Computed values

| Compound | Symmetry | System | Functional | Remark | Electron band mass [m_e] |
|---|---|---|---|---|---|
| Si2GeO6 | C2 | -3% biaxial strain in the (001) plane, other dimensions held | PBEsol | - | 0.51 |
| YPbPI2 | P-6m2 | - | r²SCAN | - | 1.11 |
| rhombohedral AlScO3 | No. 146 | biaxially strained by -1% in the (0001) plane | PBEsol | doubtful: the k-points may have missed a band edge, or a crossing of bands | 2.58 |
| rhombohedral Na3H6TaO7 | No. 146 | - | LDA | - | 0.54 |
| BaCaW2O8 | I-4 | - | PBEsol | doubtful | 2.01 |
| cubic Pb2SrTeO6 | No. 225 | - | PBE | - | 0.35 |
| Sr2PbHf3O9 | P4/mmm | - | PBE | - | 0.83 |
| trigonal TiSSe | No. 156 | at the lattice parameters of HfSSe | r²SCAN | doubtful | 1.16 |
| orthorhombic perovskite ZnNaF3 | - | - | r²SCAN | - | 0.50 |
| HfNiSi | F-43m | - | r²SCAN | - | 0.65 |
| rhombohedral GeInSbS4 | No. 160 | - | r2SCAN+rVV10 | doubtful: the gap is so narrow that the bands may be inverted | 0.21 |
| trigonal Zn8S7Se | No. 156 | external pressure of 20 GPa | PBEsol | doubtful | 0.20 |
| ZnSnO2 | I4mm | - | LDA+U | - | 0.25 |
| tetragonal Hf2BiKO6 | No. 123 | - | PBE | - | 0.45 |
| rhombohedral AlLiS2 | No. 160 | - | PBE+D3(BJ) | - | 0.28 |
| cubic MgS | No. 225 | at the lattice parameters of MgSe | GLLB-SC | doubtful | 0.24 |
| monoclinic SnGeC2 | No. 8 | - | optB88-vdW | - | 0.18 |
| orthorhombic PbBaO3 | No. 74 | uniaxially strained by -1.5% along [100], zero transverse strain | PBE | doubtful: the gap is so narrow that the bands may be inverted | 0.66 |
| tetragonal Al5P3As2 | No. 119 | - | LDA | doubtful | 0.35 |
| KYHf2O6 | Fm-3m | - | r²SCAN | - | 0.56 |
| monoclinic Al2S3 | No. 9 | biaxially strained by -4.5% in the (001) plane, cell otherwise fixed | PBEsol | - | 0.44 |
| SnGeSiN4 | Cm | - | PBEsol | - | 0.28 |
| AlInGa2Zn2O8 | Pm | - | PBEsol | - | 0.22 |
| hexagonal TiSiC2 | No. 186 | under +1.12% shear between [1-100] and [0001] | PBEsol | - | 0.36 |